Task: estimate the HSE06+SOC result for holes in B20 PtGa.
Answer: thermoelectric power at 600 K and a carrier density of 1e+18 cm⁻³ 31 μV K⁻¹, thermoelectric power at 600 K and a carrier density of 1e+19 cm⁻³ 31 μV K⁻¹, thermoelectric power at 600 K and a carrier density of 1e+20 cm⁻³ 31 μV K⁻¹ and thermoelectric power at 600 K and a carrier density of 1e+21 cm⁻³ 30 μV K⁻¹

Task: estimate the r2SCAN result for CuPt-ordered GaAlAs₂ in R3m, #160 (at 300 K).
Answer: frequency below which phonons contribute 50% of κL 65 cm⁻¹ and frequency below which phonons contribute 90% of κL 122 cm⁻¹

Q: What does r2SCAN+SOC give for holes in InSbS in C2/m, #12 (remark: The undoped crystal's own electrons and holes change the coefficient by 10 μV/K or more up to 10¹⁸ per cm³ at 900 K, and the second set's often at heavier doping and lower temperature too. Those values hang on the gap, and on giving electrons and holes the same relaxation time. r2SCAN usually makes a gap too narrow. HSE06 gives these bands a gap of 1.34 eV)?
A: The peak τ-scaled power factor σS²/τ at 300 K is 5.9 ×10¹⁰ W/(m K² s), the peak τ-scaled power factor σS²/τ at 600 K is 15 ×10¹⁰ W/(m K² s) and the peak τ-scaled power factor σS²/τ at 900 K is 26 ×10¹⁰ W/(m K² s).

Task: estimate the r2SCAN result for NiSiTe in Pca2₁, #29 (at 300 K) (remark: metallic, and in good metals electrons carry most of the heat; the lattice part leaves out scattering by electrons, so may be too high).
Answer: phonon thermal conductivity (κph) 8.8 W/(m K), kL (no isotope scattering) 9.1 W/(m K), phonon thermal conductivity κph in grains of size 100 nm 5.0 W/(m K), lattice thermal diffusivity αL 4.1 mm²/s, constant-volume volumetric heat capacity ρc_v 2.15 MJ/(m³ K) and anharmonic phonon line width in % of frequency (heat-capacity-weighted average) 0.58

Task: estimate the r2SCAN+SOC result for holes in Mg₂SnGeN₄ in Pmn2₁, #31.
Answer: thermoelectric power at 600 K and a carrier density of 1e+18 cm⁻³ 785 μV K⁻¹, thermoelectric power at 600 K and a carrier density of 1e+19 cm⁻³ 587 μV K⁻¹, thermoelectric power at 600 K and a carrier density of 1e+20 cm⁻³ 390 μV K⁻¹ and thermoelectric power at 600 K and a carrier density of 1e+21 cm⁻³ 201 μV K⁻¹

Task: estimate the r2SCAN+rVV10 result for La₂Br₅ in P2₁/m, #11 (at 600 K).
Answer: κL ∥ a (within one 100 nm grain) 0.47 W/(m K), phonon thermal conductivity in the b direction inside one 100 nm grain 0.86 W/(m K) and c-axis lattice thermal conductivity of a single 100 nm grain 0.60 W/(m K)

Task: estimate the r2SCAN+U result for ilmenite-type manganese metastannate in R3̄, #148.
Answer: Δa/a (%) per 1% ΔV/V 0.24 and percent expansion of the c axis for 1% volume expansion 0.52

Q: What does r2SCAN give for InO (indium monoxide) in I4/mmm, #139 (at 300 K)?
A: The κL ∥ a (within one 100 nm grain) is 13 W/(m K), the phonon thermal conductivity in the b direction inside one 100 nm grain is 13 W/(m K) and the c-axis lattice thermal conductivity of a single 100 nm grain is 8.3 W/(m K).